amorphous In-Ga-Zn oxide (In:Ga:Zn = 5:1:6), In atom (bonded to 6 O; 3.90 Å from the defect) at an O vacancy holding one H (charge -1; as H on metal; the missing O was bonded to 1 In and 2 Zn; nearest metals Zn at 1.9 Å, Zn at 2.0 Å, In at 2.4 Å, In at 2.7 Å and Zn at 2.8 Å) | LAK on r²SCAN geometries (remark: such values missed their lab check, which had only other elements; a learned potential made the glass; metals trap two of the electrons, and in HSE06 such forms are almost never as stable as charge +1) | ¹¹⁵In quadrupolar coupling constant C_Q 64 MHz
amorphous In-Ga-Zn-O (In:Ga:Zn = 3:1:1), In atom (bonded to 6 O at 2.12 to 2.53 Å), defect-free, quenched sample 7 | LAK on r²SCAN geometries (remark: such values missed their lab check, which had only other elements; a learned potential made the glass) | ¹¹⁵In quadrupolar coupling constant C_Q 212 MHz
amorphous In-Ga mixed oxide with a molar In-to-Ga ratio of 1:2, In atom (with a share of the trapped electrons; neighbours O at 2.19, 2.20, 2.23, 2.27 and 2.29 Å; nearest metal In at 2.83 Å; 2.08 Å from the defect) at an O vacancy holding one H (charge -1; as H on metal; the missing O was bonded to 2 In and 2 Ga; nearest metals In at 1.8 Å, Ga at 2.0 Å, In at 2.1 Å, Ga at 2.5 Å and Ga at 3.7 Å) | LAK on r²SCAN geometries (remark: such values missed their lab check, which had only other elements; a learned potential made the glass; metals trap two of the electrons, and in HSE06 such forms are almost never as stable as charge +1) | ¹¹⁵In quadrupolar coupling constant C_Q -203 MHz | electric field gradient asymmetry parameter 0.72
amorphous In-Ga mixed oxide with a molar In-to-Ga ratio of 3:1, In atom (bonded to 5 O and 1 H; to 6 O without the defect; 2.28 Å from the defect) at interstitial H (charge -1; as H on metal; nearest metals Ga at 1.6 Å, In at 2.3 Å, In at 3.0 Å, Ga at 3.4 Å and In at 3.5 Å) | HSE06 on r²SCAN geometries (remark: such values missed their lab check, which had only other elements; a learned potential made the glass; usually not the lowest form at this charge; includes a lasting rearrangement of the glass) | ¹¹⁵In quadrupolar coupling constant C_Q 257 MHz
amorphous In-Zn oxide (In:Zn = 1:5), In atom (bonded to 5 O; to 6 O without the defect; 2.53 Å from the defect) at an O vacancy (charge 0; the missing O was bonded to 1 In and 3 Zn; nearest metals Zn at 1.5 Å, Zn at 2.0 Å, Zn at 2.4 Å, In at 2.5 Å and Zn at 3.1 Å) | r2SCAN (remark: such values missed their lab check, which had only other elements; a learned potential made the glass) | ¹¹⁵In quadrupolar coupling constant C_Q 235 MHz | electric field gradient asymmetry parameter 0.46
amorphous In-Ga-Zn-O (In:Ga:Zn = 3:2:1), In atom (bonded to 5 O; to 6 O without the defect; 3.79 Å from the defect) at an O vacancy holding one H (charge -1; as H on metal; the missing O was bonded to 4 In; nearest metals In at 1.9 Å, In at 2.1 Å, In at 2.4 Å, In at 2.9 Å and Ga at 3.5 Å) | HSE06 on r²SCAN geometries (remark: such values missed their lab check, which had only other elements; a learned potential made the glass; it may ionize in a larger cell; metals trap two of the electrons, and in HSE06 such forms are almost never as stable as charge +1) | ¹¹⁵In quadrupolar coupling constant C_Q 320 MHz
amorphous In-Zn mixed oxide with a molar In-to-Zn ratio of 2:1, In atom (with a share of the trapped electrons; neighbours O at 2.19, 2.20, 2.21 and 2.21 Å; nearest metal Zn at 2.62 Å; 3.95 Å from the defect) at interstitial H (charge -1; as a hydroxyl; nearest metals Zn at 2.5 Å, In at 2.6 Å, In at 2.6 Å, Zn at 2.7 Å and In at 2.9 Å) | HSE06 on r²SCAN geometries (remark: such values missed their lab check, which had only other elements; a learned potential made the glass; it may ionize in a larger cell; metals trap two of the electrons, and in HSE06 such forms are almost never as stable as charge +1; includes a lasting rearrangement of the glass) | ¹¹⁵In quadrupolar coupling constant C_Q -113 MHz | electric field gradient asymmetry parameter 0.29
amorphous In-Ga mixed oxide with a molar In-to-Ga ratio of 1:1, In atom (bonded to 6 O at 2.09 to 2.35 Å), defect-free, quenched sample 7 | LAK on r²SCAN geometries (remark: such values missed their lab check, which had only other elements; a learned potential made the glass) | ¹¹⁵In quadrupolar coupling constant C_Q -197 MHz
amorphous In-Ga mixed oxide with a molar In-to-Ga ratio of 2:1, In atom (bonded to 6 O at 2.09 to 2.28 Å), defect-free, quenched sample 6 | r²SCAN with semicore states (remark: such values missed their lab check, which had only other elements; a learned potential made the glass) | ¹¹⁵In quadrupolar coupling constant C_Q -100 MHz
amorphous In-Ga-Zn-O (In:Ga:Zn = 2:1:2), In atom (bonded to 5 O; 3.87 Å from the defect) at interstitial H (charge +1; as a hydroxyl; nearest metals Ga at 2.4 Å, Zn at 2.4 Å, Ga at 2.9 Å, Zn at 3.0 Å and In at 3.3 Å) | r2SCAN (remark: such values missed their lab check, which had only other elements; a learned potential made the glass) | ¹¹⁵In quadrupolar coupling constant C_Q 214 MHz | electric field gradient asymmetry parameter 0.14
amorphous In-Zn mixed oxide with a molar In-to-Zn ratio of 1:2, In atom (bonded to 6 O at 2.10 to 2.33 Å), defect-free, quenched sample 7 | LAK on r²SCAN geometries (remark: such values missed their lab check, which had only other elements; a learned potential made the glass) | ¹¹⁵In quadrupolar coupling constant C_Q 236 MHz
amorphous In-Ga-Zn-O (In:Ga:Zn = 2:3:1), In atom (bonded to 6 O at 2.13 to 2.27 Å), defect-free, quenched sample 5 | LAK on r²SCAN geometries (remark: such values missed their lab check, which had only other elements; a learned potential made the glass) | ¹¹⁵In quadrupolar coupling constant C_Q -90 MHz